DFT results

| Compound | Space group | Case | Functional | Remark | Result |
|---|---|---|---|---|---|
| HfZrO4 | Pc | Al-for-Zr substitution paired with an O vacancy (AlZr–VO), ferroelectric orthorhombic phase with alternating (001) planes of Hf and Zr, q = +1, at the O site neighboring 2 Zr at 2.04–2.16 Å and 1 Hf at 2.13 Å | r²SCAN | such values missed their lab check | initial-state O 1s binding-energy shift from the perfect crystal (one atom 3.1 Å from the defect's centre) 0.16 eV; initial-state O 1s binding-energy shift from the perfect crystal (mean over 2 atoms 3.2 Å from the defect's centre) 0.19 eV; initial-state O 1s binding-energy shift from the perfect crystal (one atom 3.3 Å from the defect's centre) 0.27 eV; initial-state O 1s binding-energy shift from the perfect crystal (one atom 3.4 Å from the defect's centre) 0.51 eV; initial-state O 1s binding-energy shift from the perfect crystal (one atom 3.7 Å from the defect's centre) 0.15 eV; initial-state O 1s binding-energy shift from the perfect crystal (one atom 4.9 Å from the defect's centre) 0.38 eV |
| wurtzite ZnO | P63mc | interstitial Li, charge +1 | r²SCAN | such values missed their lab check | initial-state O 1s binding-energy shift from the perfect crystal (mean over 3 atoms 1.9 Å from the defect's centre) 0.60 eV; initial-state O 1s binding-energy shift from the perfect crystal (one atom 2.5 Å from the defect's centre) 0.53 eV; initial-state O 1s binding-energy shift from the perfect crystal (mean over 2 atoms 2.6 Å from the defect's centre) 0.53 eV; initial-state O 1s binding-energy shift from the perfect crystal (mean over 3 atoms 3.8 Å from the defect's centre) 0.40 eV |
| A-La2O3 | - | F-for-O substitution paired with a La vacancy (FO–VLa), O site (4 × La, 2.37–2.45 Å), q = -2 | r²SCAN | such values missed their lab check | initial-state O 1s binding-energy shift from the perfect crystal (one atom 4.1 Å from the defect's centre) -0.17 eV; initial-state O 1s binding-energy shift from the perfect crystal (one atom 4.2 Å from the defect's centre) -0.49 eV |
| baddeleyite-type HfO2 | - | F-for-O substitution paired with a Mg-for-Hf substitution (FO–MgHf), O site (3 × Hf, 2.04–2.14 Å), q = -1 | r²SCAN | such values missed their lab check | initial-state O 1s binding-energy shift from the perfect crystal (one atom 2.2 Å from the defect's centre, the lower in value of 2 sorts there) -0.77 eV; initial-state O 1s binding-energy shift from the perfect crystal (one atom 2.2 Å from the defect's centre, the higher in value of 2 sorts there) -0.69 eV; initial-state O 1s binding-energy shift from the perfect crystal (one atom 2.3 Å from the defect's centre) -0.56 eV; initial-state O 1s binding-energy shift from the perfect crystal (one atom 2.6 Å from the defect's centre) -0.73 eV; initial-state O 1s binding-energy shift from the perfect crystal (one atom 2.7 Å from the defect's centre) -0.66 eV; initial-state O 1s binding-energy shift from the perfect crystal (one atom 3.2 Å from the defect's centre, the lower in value of 2 sorts there) -0.51 eV |